Relaxed structures from a DFT study of a vacancy of Te in CdTe (F-43m)

They can include metastable forms and reference structures, such as a clean host or a free molecule. Learned potentials proposed many of the starting structures, and made any amorphous part.

A periodic cell (Cd108Te107), relaxed in HSE06:
215
Lattice="0 0 19.6721 0 19.6724 0 -19.6724 0 0" pbc="T T T"
Cd -16.384 3.275 0.001
Cd -0.026 6.541 0.001
Cd -16.39 9.813 0.007
Cd -9.838 9.837 0.002
Cd -3.286 9.837 0
Cd -19.642 13.083 0.001
Cd -13.114 13.1 0.002
Cd -16.359 16.373 0.021
Cd -9.818 16.36 0.034
Cd -3.381 3.227 0.052
Cd -2.965 16.05 0.344
Te -5.042 1.386 1.385
Te -8.137 18.061 1.544
Te -18.036 1.638 1.639
Te -11.465 1.629 1.63
Te -14.748 4.916 1.64
Te -8.179 4.885 1.62
Te -1.675 4.883 1.62
Te -18.049 8.181 1.638
Te -11.464 8.184 1.642
Te -4.919 8.191 1.636
Te -14.757 11.461 1.645
Te -8.199 11.478 1.641
Te -1.642 11.478 1.641
Te -18.03 14.749 1.645
Te -14.741 18.036 1.644
Te -11.495 14.742 1.651
Te -4.98 14.715 1.678
Te -1.612 18.069 1.668
Cd -6.519 3.125 3.124
Cd -3.381 0.054 3.226
Cd -9.788 19.643 3.218
Cd -16.384 0.002 3.275
Cd -13.1 3.268 3.268
Cd -0.022 3.275 3.274
Cd -9.812 6.531 3.266
Cd -3.296 6.532 3.278
Cd -16.396 6.551 3.276
Cd -13.106 9.824 3.281
Cd -6.561 9.831 3.269
Cd -0.008 9.827 3.283
Cd -16.389 13.103 3.291
Cd -9.846 13.113 3.281
Cd -3.291 13.087 3.307
Cd -19.642 16.392 3.31
Cd -13.114 16.391 3.294
Cd -6.622 16.454 3.275
Te -4.954 4.841 4.841
Te -14.748 1.639 4.916
Te -8.179 1.62 4.884
Te -1.675 1.62 4.883
Te -18.044 4.909 4.909
Te -11.467 4.912 4.911
Te -14.757 8.19 4.919
Te -8.191 8.186 4.913
Te -1.656 8.183 4.914
Te -18.042 11.469 4.925
Te -11.472 11.466 4.928
Te -4.929 11.46 4.934
Te -14.757 14.749 4.933
Te -8.199 14.753 4.915
Te -1.642 14.752 4.916
Te -18.018 18.04 4.933
Te -11.45 18.036 4.897
Te -4.918 18.029 4.91
Cd -0.026 0.002 6.541
Cd -9.812 3.266 6.53
Cd -3.296 3.279 6.531
Cd -6.541 6.52 6.519
Cd -13.094 19.666 6.54
Cd -16.396 3.276 6.55
Cd -13.107 6.552 6.552
Cd -0.005 6.553 6.553
Cd -16.393 9.832 6.561
Cd -9.821 9.83 6.563
Cd -3.283 9.823 6.571
Cd -13.106 13.112 6.57
Cd -6.561 13.124 6.563
Cd -0.008 13.11 6.567
Cd -16.39 16.387 6.581
Cd -9.838 16.392 6.557
Cd -3.286 16.393 6.556
Cd -6.561 19.666 6.55
Te -18.049 1.638 8.182
Te -11.464 1.642 8.183
Te -4.919 1.636 8.191
Te -14.757 4.918 8.19
Te -8.191 4.913 8.185
Te -1.656 4.914 8.183
Te -18.043 8.197 8.197
Te -11.474 8.197 8.197
Te -4.943 8.197 8.197
Te -14.757 11.475 8.204
Te -8.191 11.481 8.208
Te -1.656 11.48 8.211
Te -18.05 14.755 8.212
Te -11.464 14.752 8.21
Te -4.919 14.758 8.203
Te -14.734 18.033 8.197
Te -8.198 18.033 8.197
Te -1.647 18.033 8.197
Cd -16.389 0.006 9.813
Cd -9.838 0.002 9.836
Cd -3.286 0.002 9.836
Cd -13.106 3.282 9.824
Cd -6.561 3.271 9.83
Cd -0.008 3.283 9.826
Cd -16.393 6.562 9.832
Cd -9.821 6.564 9.83
Cd -3.283 6.572 9.822
Cd -13.107 9.842 9.841
Cd -0.005 9.841 9.84
Cd -16.396 13.117 9.843
Cd -6.561 16.401 9.842
Cd -6.541 9.874 9.873
Cd -9.812 13.128 9.863
Cd -3.296 13.116 9.862
Cd -13.094 16.4 9.853
Cd -0.026 16.393 9.852
Te -14.757 1.645 11.462
Te -8.199 1.641 11.478
Te -1.642 1.641 11.478
Te -18.042 4.925 11.469
Te -11.472 4.928 11.466
Te -4.93 4.934 11.459
Te -14.757 8.203 11.475
Te -8.191 8.209 11.48
Te -1.656 8.21 11.48
Te -18.044 11.484 11.485
Te -11.467 11.482 11.482
Te -14.748 14.754 11.478
Te -8.179 14.773 11.509
Te -1.675 14.774 11.511
Te -18.019 18.027 11.462
Te -11.45 18.03 11.496
Te -4.918 18.037 11.483
Te -4.954 11.553 11.552
Cd -19.644 0.001 13.085
Cd -13.113 0.003 13.099
Cd -16.389 3.291 13.103
Cd -9.846 3.281 13.112
Cd -3.291 3.307 13.086
Cd -13.106 6.57 13.112
Cd -6.561 6.564 13.123
Cd -0.008 6.567 13.11
Cd -16.396 9.843 13.117
Cd -9.812 9.864 13.127
Cd -3.296 9.863 13.115
Cd -13.1 13.126 13.125
Cd -0.022 13.12 13.119
Cd -16.384 16.392 13.118
Cd -6.623 19.613 13.117
Cd -3.381 16.341 13.167
Cd -9.79 16.423 13.174
Cd -6.519 13.27 13.269
Te -18.031 1.644 14.749
Te -11.493 1.651 14.743
Te -4.981 1.678 14.715
Te -14.757 4.932 14.749
Te -14.741 18.03 14.75
Te -1.614 17.997 14.728
Te -8.199 4.916 14.752
Te -1.642 4.915 14.752
Te -18.049 8.212 14.756
Te -11.464 8.211 14.752
Te -4.919 8.203 14.757
Te -14.748 11.478 14.754
Te -8.179 11.51 14.773
Te -1.675 11.511 14.773
Te -18.036 14.755 14.755
Te -11.465 14.764 14.764
Te -8.137 18.004 14.846
Te -5.042 15.01 15.008
Cd -2.976 0.337 16.056
Cd -3.381 13.168 16.339
Cd -16.359 0.021 16.372
Cd -9.814 0.034 16.359
Cd -19.644 3.308 16.392
Cd -13.113 3.294 16.391
Cd -16.389 6.581 16.387
Cd -9.838 6.557 16.391
Cd -3.286 6.557 16.392
Cd -6.561 9.843 16.4
Cd -13.094 9.854 16.4
Cd -0.026 9.853 16.392
Cd -16.384 13.119 16.391
Cd -9.788 13.176 16.423
Cd -19.62 16.418 16.418
Cd -13.088 16.412 16.411
Cd -6.623 3.276 16.453
Cd -6.348 17.03 17.026
Te -14.741 1.644 18.036
Te -18.019 4.932 18.039
Te -11.45 4.898 18.036
Te -4.918 4.911 18.028
Te -14.734 8.197 18.033
Te -8.198 8.197 18.033
Te -1.647 8.197 18.033
Te -18.018 11.461 18.026
Te -11.45 11.497 18.03
Te -4.918 11.483 18.036
Te -1.612 14.726 17.997
Te -14.741 14.75 18.03
Te -8.137 14.849 18.005
Te -17.976 18.033 18.033
Te -11.438 18.033 18.032
Te -8.137 1.547 18.062
Te -1.614 1.665 18.069
Cd -6.349 19.04 19.036
Cd -9.79 3.22 19.643
Cd -6.622 13.119 19.612
Cd -19.62 19.648 19.647
Cd -13.094 6.541 19.666
Cd -6.561 6.551 19.665
Cd -13.088 19.655 19.654

A periodic cell (Cd108Te107, charge +1, net moment 1 μB), relaxed in HSE06:
215
Lattice="0 0 19.6721 0 19.6724 0 -19.6724 0 0" pbc="T T T"
Cd -16.372 3.301 -0.001
Cd -3.268 3.338 0.011
Cd -9.824 9.849 0.003
Cd -6.524 13.148 0.012
Cd -16.335 16.406 0.012
Cd -3.035 16.645 0.245
Te -11.472 1.643 1.641
Te -4.963 1.667 1.58
Te -14.747 4.925 1.644
Te -8.21 4.935 1.629
Te -1.641 4.958 1.638
Te -18.03 8.2 1.641
Te -11.47 8.203 1.635
Te -4.924 8.203 1.638
Te -14.738 11.462 1.629
Te -8.18 11.492 1.634
Te -1.639 11.469 1.64
Te -18.004 14.709 1.582
Te -11.469 14.748 1.638
Te -4.861 14.813 1.611
Te -14.713 18.032 1.638
Te -8.204 18.034 1.64
Te -18.028 1.644 1.665
Cd -3.335 13.088 3.229
Cd -6.586 16.338 3.23
Cd -9.838 0.002 3.28
Cd -13.11 3.281 3.279
Cd -6.591 3.309 3.273
Cd -0.019 3.33 3.26
Cd -16.393 6.563 3.279
Cd -9.846 6.566 3.283
Cd -3.298 6.582 3.292
Cd -13.107 9.827 3.284
Cd -6.57 9.838 3.278
Cd 0.002 9.835 3.28
Cd -16.363 13.081 3.273
Cd -9.835 13.102 3.278
Cd -13.09 16.375 3.293
Cd -16.342 19.655 3.26
Cd -3.631 0.296 3.572
Cd -19.367 16.035 3.584
Te -14.757 1.637 4.916
Te -8.192 1.638 4.917
Te -1.613 1.644 4.923
Te -18.035 4.915 4.916
Te -11.477 4.916 4.92
Te -4.919 4.912 4.915
Te -14.756 8.195 4.92
Te -8.199 8.196 4.92
Te -1.638 8.2 4.921
Te -18.034 11.48 4.917
Te -11.477 11.473 4.921
Te -4.923 11.469 4.921
Te -8.204 14.749 4.922
Te -1.697 14.71 4.946
Te -14.76 14.753 4.916
Te -11.472 18.035 4.922
Te -4.961 17.975 4.944
Te -18.024 18.06 4.927
Cd -13.11 0.001 6.559
Cd -16.393 3.28 6.557
Cd -9.836 3.281 6.559
Cd -3.28 3.301 6.579
Cd -13.115 6.557 6.56
Cd -6.562 6.557 6.559
Cd 0 6.563 6.558
Cd -16.392 9.836 6.559
Cd -9.836 9.836 6.562
Cd -3.283 9.832 6.56
Cd -13.115 13.11 6.56
Cd -6.564 13.109 6.555
Cd -0.005 13.081 6.588
Cd -16.369 16.392 6.582
Cd -9.841 16.389 6.561
Cd -3.267 16.406 6.615
Cd -6.59 19.667 6.586
Cd -0.019 19.655 6.609
Te -18.035 1.637 8.194
Te -11.476 1.641 8.195
Te -4.919 1.637 8.19
Te -14.757 4.915 8.194
Te -8.198 4.918 8.196
Te -1.634 4.925 8.203
Te -18.031 8.195 8.195
Te -11.477 8.195 8.197
Te -4.921 8.195 8.197
Te -14.754 11.474 8.196
Te -8.197 11.475 8.2
Te -1.649 11.462 8.213
Te -4.923 14.749 8.2
Te -18.035 14.753 8.191
Te -11.477 14.75 8.197
Te -14.746 18.038 8.205
Te -8.209 18.023 8.212
Te -1.64 18.032 8.238
Cd -16.392 0.001 9.841
Cd -9.845 0.005 9.844
Cd -13.115 3.281 9.836
Cd -6.562 3.282 9.835
Cd 0.001 3.28 9.841
Cd -16.391 6.558 9.836
Cd -9.838 6.56 9.838
Cd -3.284 6.566 9.843
Cd -19.667 9.827 9.844
Cd -13.113 9.835 9.838
Cd -6.559 9.837 9.84
Cd -16.391 13.11 9.836
Cd -9.836 13.114 9.84
Cd -3.285 13.112 9.847
Cd -13.107 16.388 9.844
Cd -6.56 16.388 9.847
Cd -3.298 0.014 9.86
Cd -19.658 16.375 9.86
Te -14.756 1.641 11.474
Te -8.199 1.642 11.474
Te -1.638 1.643 11.479
Te -18.031 4.916 11.474
Te -11.477 4.918 11.474
Te -4.922 4.919 11.473
Te -14.754 8.195 11.474
Te -8.198 8.197 11.476
Te -1.644 8.203 11.481
Te -18.03 11.473 11.474
Te -11.475 11.474 11.476
Te -4.921 11.476 11.482
Te -1.641 14.748 11.482
Te -14.753 14.75 11.474
Te -8.196 14.751 11.482
Te -18.029 18.035 11.479
Te -11.47 18.028 11.481
Te -4.924 18.032 11.481
Cd -13.107 0.005 13.106
Cd -6.57 0 13.115
Cd 0.002 0.002 13.113
Cd -16.392 3.281 13.115
Cd -9.837 3.284 13.114
Cd -3.283 3.283 13.11
Cd -19.667 6.566 13.105
Cd -13.113 6.56 13.113
Cd -6.559 6.563 13.115
Cd -16.389 9.836 13.114
Cd -9.834 9.839 13.117
Cd -3.276 9.849 13.127
Cd -13.11 13.114 13.115
Cd -6.553 13.119 13.125
Cd -0.001 13.103 13.115
Cd -16.39 16.389 13.11
Cd -9.825 16.396 13.126
Cd -3.283 16.39 13.116
Te -4.924 1.644 14.746
Te -1.649 4.935 14.741
Te -18.03 14.749 14.747
Te -14.739 18.023 14.741
Te -1.639 18.034 14.747
Te -18.034 1.638 14.759
Te -11.477 1.642 14.752
Te -14.755 4.918 14.752
Te -8.197 4.922 14.753
Te -18.031 8.196 14.752
Te -11.475 8.197 14.752
Te -4.921 8.204 14.754
Te -14.751 11.475 14.754
Te -8.195 11.478 14.756
Te -1.644 11.492 14.771
Te -11.469 14.751 14.754
Te -4.912 14.759 14.765
Te -8.182 18.028 14.769
Cd -9.836 0 16.38
Cd -13.116 3.282 16.389
Cd -6.565 3.278 16.386
Cd -0.006 3.309 16.359
Cd -16.391 6.557 16.389
Cd -9.836 6.563 16.392
Cd -3.285 6.57 16.39
Cd -13.111 9.837 16.392
Cd -6.553 9.848 16.397
Cd -0.001 9.838 16.381
Cd -16.396 13.109 16.386
Cd -9.825 13.119 16.398
Cd -3.267 13.149 16.427
Cd -0.049 16.338 16.365
Cd -13.104 16.388 16.39
Cd -6.527 16.404 16.423
Cd -3.335 19.624 16.365
Cd -16.364 19.667 16.361
Te -14.761 1.637 18.032
Te -8.205 1.644 18.027
Te -1.698 1.667 17.988
Te -18.036 4.912 18.032
Te -11.478 4.919 18.029
Te -4.924 4.922 18.026
Te -14.754 8.195 18.029
Te -8.197 8.204 18.029
Te -1.641 8.203 18.027
Te -18.03 11.469 18.028
Te -11.469 11.476 18.03
Te -4.913 11.487 18.038
Te -14.751 14.749 18.027
Te -8.186 14.759 18.038
Te -18.006 17.975 17.99
Te -11.469 18.032 18.026
Te -1.667 14.814 18.091
Te -4.864 18.006 18.087
Cd -19.378 0.296 19.32
Cd -0.05 13.088 19.616
Cd -6.586 19.624 19.615
Cd -13.09 0.014 19.652
Cd -9.841 3.283 19.667
Cd -19.659 6.582 19.652
Cd -13.108 6.566 19.667
Cd -6.561 6.57 19.666
Cd -16.391 9.832 19.667
Cd -3.284 9.838 19.667
Cd -13.104 13.112 19.666
Cd -9.835 16.39 19.667

A periodic cell (Cd108Te107, charge +2), relaxed in HSE06:
215
Lattice="0 0 19.6721 0 19.6724 0 -19.6724 0 0" pbc="T T T"
Cd -16.347 3.326 0
Cd -3.267 3.356 0.012
Cd -0.013 13.039 0.013
Cd -6.604 13.069 -0.001
Cd -16.317 16.407 0.013
Cd -6.635 19.661 0.012
Te -11.476 1.649 1.639
Te -4.957 1.678 1.592
Te -8.217 4.938 1.627
Te -1.64 4.966 1.639
Te -18.023 8.197 1.639
Te -11.476 8.197 1.639
Te -4.928 8.197 1.639
Te -1.639 11.428 1.639
Te -14.735 11.456 1.628
Te -17.995 14.716 1.593
Te -11.475 14.745 1.639
Te -14.706 18.033 1.64
Te -8.244 18.033 1.639
Te -17.996 1.677 1.686
Te -14.735 4.937 1.651
Te -8.216 11.457 1.651
Te -4.955 14.717 1.686
Cd -9.861 0.021 3.298
Cd -13.105 3.288 3.285
Cd -6.605 3.327 3.279
Cd -0.013 3.356 3.265
Cd -16.385 6.568 3.285
Cd -9.847 6.569 3.288
Cd -3.299 6.583 3.298
Cd -19.652 9.812 3.298
Cd -13.105 9.826 3.288
Cd -6.567 9.827 3.285
Cd -3.266 13.039 3.265
Cd -16.347 13.068 3.279
Cd -9.846 13.106 3.285
Cd -13.09 16.374 3.299
Cd -6.634 16.407 3.265
Cd -16.317 19.66 3.265
Cd -3.695 0.416 3.693
Cd -19.257 15.979 3.694
Te -14.748 1.645 4.923
Te -8.191 1.64 4.919
Te -18.027 4.924 4.923
Te -11.473 4.92 4.924
Te -4.919 4.913 4.919
Te -14.752 8.199 4.924
Te -8.198 8.195 4.924
Te -1.639 8.197 4.928
Te -18.032 11.481 4.919
Te -11.477 11.474 4.924
Te -4.923 11.47 4.923
Te -8.203 14.749 4.923
Te -14.759 14.753 4.919
Te -11.475 18.033 4.928
Te -1.593 1.677 4.955
Te -1.686 14.716 4.956
Te -4.955 17.986 4.955
Te -17.995 18.08 4.956
Cd -13.105 0.007 6.566
Cd -6.605 0.001 6.604
Cd -16.388 3.285 6.563
Cd -9.836 3.286 6.563
Cd -3.279 3.326 6.604
Cd -19.666 6.568 6.566
Cd -13.113 6.56 6.564
Cd -6.564 6.558 6.563
Cd -16.387 9.837 6.564
Cd -9.838 9.834 6.564
Cd -3.285 9.827 6.566
Cd -13.115 13.108 6.564
Cd -6.564 13.109 6.563
Cd 0.001 13.068 6.604
Cd -16.347 16.393 6.604
Cd -9.846 16.388 6.566
Cd -3.266 16.407 6.634
Cd -0.013 19.66 6.634
Te -18.027 1.645 8.203
Te -11.473 1.646 8.198
Te -4.919 1.64 8.191
Te -14.754 4.918 8.197
Te -8.198 4.92 8.198
Te -1.628 4.937 8.216
Te -18.027 8.199 8.198
Te -11.475 8.197 8.199
Te -4.924 8.195 8.198
Te -14.753 11.474 8.198
Te -8.197 11.475 8.197
Te -1.651 11.456 8.216
Te -11.477 14.748 8.199
Te -4.923 14.749 8.203
Te -18.032 14.753 8.191
Te -14.735 18.045 8.216
Te -8.216 18.021 8.216
Te -1.639 18.033 8.245
Cd -16.385 0.007 9.845
Cd -9.847 0.01 9.846
Cd -19.666 3.288 9.845
Cd -13.113 3.286 9.838
Cd -6.564 3.286 9.835
Cd -16.387 6.56 9.838
Cd -9.839 6.56 9.838
Cd -3.288 6.568 9.846
Cd -19.663 9.826 9.846
Cd -13.112 9.834 9.838
Cd -6.564 9.835 9.838
Cd -16.387 13.109 9.836
Cd -9.838 13.109 9.838
Cd -3.285 13.106 9.845
Cd -13.105 16.384 9.846
Cd -6.567 16.388 9.845
Cd -3.299 0.021 9.86
Cd -19.652 16.374 9.861
Te -14.753 1.646 11.477
Te -8.199 1.646 11.472
Te -1.639 1.649 11.475
Te -18.027 4.92 11.477
Te -11.476 4.921 11.475
Te -4.924 4.92 11.472
Te -14.752 8.197 11.475
Te -8.199 8.197 11.475
Te -1.639 8.197 11.475
Te -18.027 11.474 11.473
Te -11.475 11.474 11.475
Te -4.924 11.474 11.478
Te -14.752 14.748 11.473
Te -8.198 14.748 11.477
Te -1.639 14.745 11.475
Te -18.023 18.033 11.476
Te -11.476 18.033 11.475
Te -4.928 18.033 11.475
Cd -19.653 0.02 13.09
Cd -13.105 0.01 13.104
Cd -6.567 0.007 13.104
Cd -16.387 3.286 13.115
Cd -9.839 3.286 13.112
Cd -3.286 3.289 13.104
Cd -19.663 6.568 13.104
Cd -13.113 6.56 13.112
Cd -6.564 6.56 13.112
Cd -16.387 9.834 13.112
Cd -9.839 9.834 13.112
Cd -3.288 9.827 13.104
Cd -19.666 13.106 13.105
Cd -13.113 13.109 13.112
Cd -6.564 13.109 13.114
Cd -16.385 16.388 13.105
Cd -9.847 16.384 13.104
Cd -3.299 16.374 13.09
Te -4.924 1.646 14.747
Te -1.651 4.938 14.734
Te -1.627 11.457 14.735
Te -18.027 14.749 14.748
Te -14.735 18.021 14.735
Te -8.216 18.045 14.734
Te -1.64 18.033 14.706
Te -18.032 1.64 14.76
Te -11.478 1.646 14.752
Te -14.753 4.92 14.752
Te -8.198 4.919 14.753
Te -18.027 8.195 14.752
Te -11.476 8.197 14.752
Te -4.924 8.2 14.752
Te -14.754 11.475 14.754
Te -8.198 11.475 14.752
Te -11.473 14.748 14.752
Te -4.919 14.754 14.759
Cd -16.347 0 16.346
Cd 0 3.327 16.346
Cd -3.279 13.069 16.346
Cd -6.605 16.394 16.345
Cd -0.013 16.407 16.316
Cd -3.267 19.661 16.316
Cd -9.847 0.007 16.384
Cd -13.116 3.286 16.386
Cd -6.564 3.286 16.386
Cd -16.387 6.558 16.387
Cd -9.839 6.56 16.386
Cd -3.286 6.568 16.384
Cd -19.666 9.827 16.384
Cd -13.113 9.835 16.387
Cd -6.564 9.837 16.386
Cd -16.388 13.109 16.387
Cd -9.836 13.109 16.387
Cd -13.105 16.388 16.384
Te -14.76 1.64 18.032
Te -8.204 1.646 18.026
Te -1.687 1.678 17.994
Te -18.032 4.913 18.032
Te -11.478 4.921 18.026
Te -4.924 4.925 18.027
Te -14.753 8.195 18.027
Te -8.199 8.2 18.026
Te -1.639 8.197 18.023
Te -18.027 11.47 18.027
Te -11.473 11.474 18.027
Te -4.919 11.481 18.032
Te -14.748 14.749 18.027
Te -1.593 14.717 17.996
Te -8.191 14.754 18.032
Te -17.996 17.986 17.996
Te -11.476 18.033 18.023
Te -4.957 18.081 17.994
Cd -19.258 0.416 19.256
Cd -3.694 15.98 19.256
Cd -13.091 0.021 19.652
Cd -9.847 3.289 19.665
Cd -19.653 6.583 19.652
Cd -13.105 6.568 19.663
Cd -6.567 6.568 19.665
Cd -16.385 9.827 19.666
Cd -9.847 9.827 19.663
Cd -3.299 9.812 19.652
Cd -13.105 13.106 19.666
Cd -9.861 16.374 19.652

A periodic cell (Cd108Te107, charge +1, net moment 1 μB), relaxed in HSE06:
215
Lattice="0 0 19.6721 0 19.6724 0 -19.6724 0 0" pbc="T T T"
Cd -13.115 0 -0.001
Cd -13.122 6.564 0.002
Cd -6.575 6.58 0.011
Cd -16.384 9.824 0.003
Cd -3.275 9.833 -0.001
Cd -16.367 16.372 0.012
Cd -6.908 0.293 0.291
Cd -2.971 16.033 0.303
Te -18.034 1.635 1.635
Te -11.469 1.636 1.636
Te -4.89 1.641 1.641
Te -14.753 4.914 1.638
Te -8.195 4.909 1.634
Te -1.639 4.912 1.634
Te -18.032 8.193 1.639
Te -11.475 8.193 1.639
Te -4.914 8.198 1.64
Te -14.753 11.47 1.639
Te -8.199 11.467 1.64
Te -1.638 11.477 1.636
Te -11.481 14.746 1.64
Te -18.036 14.751 1.635
Te -14.748 18.032 1.641
Te -1.628 18.057 1.646
Te -4.973 14.707 1.665
Te -8.238 17.972 1.663
Cd -16.386 -0.001 3.277
Cd -19.67 3.277 3.276
Cd -13.113 3.278 3.278
Cd -6.556 3.298 3.298
Cd -16.392 6.555 3.279
Cd -9.838 6.555 3.279
Cd -3.276 6.56 3.277
Cd -19.668 9.834 3.278
Cd -13.113 9.833 3.281
Cd -6.56 9.83 3.279
Cd -16.391 13.108 3.279
Cd -9.841 13.106 3.274
Cd -3.281 13.078 3.307
Cd -19.645 16.389 3.301
Cd -13.117 16.387 3.28
Cd -6.544 16.404 3.334
Cd -9.867 19.665 3.305
Cd -3.295 19.652 3.328
Te -14.753 1.638 4.914
Te -8.195 1.634 4.909
Te -1.639 1.635 4.912
Te -18.034 4.912 4.912
Te -11.475 4.915 4.915
Te -4.911 4.922 4.922
Te -14.753 8.193 4.916
Te -8.198 8.193 4.916
Te -1.635 8.193 4.914
Te -18.031 11.471 4.915
Te -11.473 11.473 4.919
Te -4.926 11.46 4.932
Te -14.754 14.748 4.916
Te -8.2 14.746 4.919
Te -1.639 14.751 4.91
Te -18.022 18.036 4.924
Te -11.486 18.021 4.931
Te -4.917 18.029 4.956
Cd -19.669 -0.001 6.56
Cd -13.122 0.002 6.563
Cd -6.575 0.012 6.579
Cd -16.392 3.279 6.555
Cd -9.838 3.279 6.554
Cd -3.276 3.278 6.56
Cd -19.668 6.555 6.555
Cd -13.114 6.557 6.557
Cd -6.56 6.563 6.562
Cd -16.39 9.833 6.557
Cd -9.835 9.834 6.559
Cd -3.271 9.825 6.563
Cd -19.667 13.108 6.555
Cd -13.112 13.111 6.56
Cd -6.561 13.11 6.566
Cd -16.384 16.385 6.563
Cd -9.837 16.385 6.566
Cd -3.262 16.372 6.579
Te -18.032 1.638 8.193
Te -11.475 1.64 8.193
Te -4.914 1.641 8.198
Te -14.754 4.916 8.193
Te -8.198 4.917 8.192
Te -1.635 4.914 8.193
Te -18.031 8.193 8.193
Te -11.475 8.195 8.195
Te -4.921 8.2 8.2
Te -14.751 11.472 8.195
Te -8.197 11.473 8.201
Te -1.635 11.471 8.193
Te -18.03 14.748 8.193
Te -11.473 14.748 8.201
Te -4.917 14.746 8.201
Te -14.746 18.026 8.2
Te -8.201 18.029 8.2
Te -1.633 18.032 8.198
Cd -16.384 0.002 9.824
Cd -3.275 0 9.832
Cd -19.669 3.278 9.834
Cd -13.113 3.282 9.833
Cd -6.56 3.281 9.828
Cd -16.39 6.557 9.832
Cd -9.835 6.56 9.833
Cd -3.272 6.564 9.824
Cd -19.665 9.833 9.833
Cd -13.11 9.836 9.836
Cd -6.552 9.846 9.846
Cd -16.387 13.111 9.834
Cd -9.829 13.117 9.845
Cd -3.277 13.1 9.835
Cd -19.667 16.387 9.829
Cd -13.101 16.393 9.845
Cd -6.56 16.387 9.834
Cd -9.847 19.67 9.834
Te -14.754 1.64 11.47
Te -8.2 1.641 11.465
Te -1.638 1.636 11.478
Te -18.031 4.915 11.471
Te -11.474 4.92 11.472
Te -4.926 4.932 11.459
Te -14.752 8.195 11.471
Te -8.198 8.202 11.473
Te -1.635 8.193 11.471
Te -18.027 11.473 11.473
Te -11.471 11.476 11.475
Te -4.921 11.49 11.49
Te -14.745 14.748 11.473
Te -1.634 14.747 11.466
Te -8.189 14.757 11.484
Te -18.015 18.021 11.46
Te -11.458 18.026 11.488
Te -4.915 18.031 11.466
Cd -16.392 3.28 13.108
Cd -9.842 3.275 13.104
Cd -3.282 3.307 13.078
Cd -19.668 6.555 13.108
Cd -13.113 6.56 13.111
Cd -6.562 6.567 13.109
Cd -16.387 9.834 13.111
Cd -9.829 9.846 13.116
Cd -3.277 9.836 13.1
Cd -13.102 13.117 13.117
Cd -6.543 13.147 13.146
Cd 0 13.106 13.105
Cd -3.325 16.336 13.084
Cd -16.38 16.385 13.109
Cd -9.803 16.402 13.143
Cd -6.612 19.622 13.084
Cd -19.64 19.665 13.079
Cd -13.112 19.67 13.099
Te -11.481 1.641 14.746
Te -4.975 1.665 14.707
Te -14.754 4.917 14.748
Te -8.201 4.92 14.745
Te -18.03 8.193 14.748
Te -11.473 8.202 14.748
Te -4.917 8.201 14.745
Te -14.745 11.473 14.749
Te -1.634 11.467 14.747
Te -18.027 14.746 14.746
Te -14.746 18.029 14.745
Te -1.61 17.973 14.708
Te -18.037 1.635 14.751
Te -1.64 4.909 14.751
Te -8.189 11.485 14.757
Te -11.462 14.757 14.757
Te -4.944 14.812 14.81
Te -8.14 18.004 14.806
Cd -2.982 0.294 16.038
Cd -3.326 13.087 16.335
Cd -9.863 19.622 16.334
Cd -16.367 0.012 16.371
Cd -19.648 3.299 16.39
Cd -13.118 3.281 16.386
Cd -6.545 3.335 16.401
Cd -16.385 6.563 16.386
Cd -9.837 6.567 16.384
Cd -3.263 6.58 16.372
Cd -19.667 9.83 16.386
Cd -13.101 9.846 16.394
Cd -6.56 9.835 16.386
Cd -16.38 13.11 16.385
Cd -9.801 13.146 16.403
Cd -19.612 16.404 16.403
Cd -13.112 16.387 16.386
Cd -6.312 16.643 16.636
Te -14.748 1.641 18.032
Te -8.24 1.665 17.971
Te -18.024 4.922 18.035
Te -11.487 4.932 18.02
Te -4.917 4.956 18.029
Te -14.746 8.2 18.026
Te -8.201 8.201 18.029
Te -1.634 8.198 18.032
Te -18.014 11.459 18.02
Te -11.457 11.49 18.025
Te -4.915 11.467 18.031
Te -14.746 14.746 18.029
Te -1.608 14.707 17.973
Te -8.137 14.811 18.003
Te -17.99 18.029 18.029
Te -11.48 18.031 18.031
Te -1.632 1.641 18.056
Cd -6.611 13.086 19.62
Cd -9.863 16.336 19.621
Cd -16.387 3.278 19.67
Cd -9.868 3.307 19.664
Cd -3.295 3.328 19.651
Cd -19.669 6.56 19.67
Cd -9.847 9.836 19.669
Cd -19.639 13.078 19.665
Cd -13.112 13.1 19.669
Cd -19.618 19.652 19.651
